DFT results

Formula	Case	Theory	Remark	Average length of the stretching bonds [Å]
clean Si(111)-2×2 with adatoms	band of the Si-Cl stretch of Cl bonded to Si (2 modes per cell) at the reacting site after the step SiH2Cl2(g) → SiH2Cl* + Cl* (at an adatom and the nearest rest atom (bare Si and bare Si)), simulation cell of 1.5 nm²	rev-vdW-DF2	the product may have lower forms	2.092